DFT results

Crystal  Space group  Method  Remark  Result  experiment
zinc blende AlP  -  PET-MAD, harmonic, on a structure that the potential relaxed and DFT didn't  -  νTO(Γ) 433 1/cm  zone-centre TO phonon 439 cm⁻¹ (sphalerite, 298 K)
γ-CuBr  F-43m  r²SCAN  -  νTO(Γ) 132 1/cm  zone-centre TO phonon 125 cm⁻¹ (zincblende)
rock salt RbI  -  optB88-vdW  -  νTO(Γ) 81.1 1/cm  zone-centre TO phonon 75 cm⁻¹ (infrared reflectivity oscillator fit)
tetragonal HgCl  I4/mmm, tetragonal  LDA  the highest polar mode's  νTO(Γ) 231 1/cm  -
wurtzite CdSe  P63mc  GGA-PBE  the highest polar mode's  νTO(Γ) 157 1/cm  zone-centre TO phonon 170 cm⁻¹ (wurtzite, E1)
spinel ZnCo2O4  -  r2SCAN+U  the highest polar mode's  νTO(Γ) 684 1/cm  -
LiF  -  rVV10  -  νTO(Γ) 296 1/cm  zone-centre TO phonon 307 cm⁻¹ (cubic)
TlCl  Pm-3m  r2SCAN+D4  -  νTO(Γ) 49.3 1/cm  zone-centre TO phonon 63 cm⁻¹ (infrared reflectivity oscillator fit)
K2SO4  Pnma  GGA-PBE  the highest polar mode's  νTO(Γ) 1103 1/cm  -
zinc blende MnS  -  revPBE+D3  D3 may have made this false  νTO(Γ) 320 1/cm  -
GaSb  -  BLYP  -  νTO(Γ) 193 1/cm  zone-centre TO phonon 228 cm⁻¹ (table mostly at 300 K)
orthorhombic K3SbS4  -  RPBE  the highest polar mode's  νTO(Γ) 353 1/cm  -
alpha-Sn  -  PET-OMAD, harmonic, on a structure that the potential relaxed and DFT didn't  -  νTO(Γ) 183 1/cm; long-wavelength LO phonon frequency ωLO 183 1/cm  zone-centre TO phonon 5.897 THz (α (diamond)), zone-centre LO phonon 200 cm⁻¹ (298 K, semiconducting form)
2H-WSe2  -  HSEsol  the highest polar mode's  νTO(Γ) 323 1/cm  -
sulvanite Cu3VS4  P-43m, cubic  r2SCAN+D4  the highest polar mode's  νTO(Γ) 452 1/cm  -
tetragonal SrMoO4  -  B3LYP  the highest polar mode's  νTO(Γ) 810 1/cm  -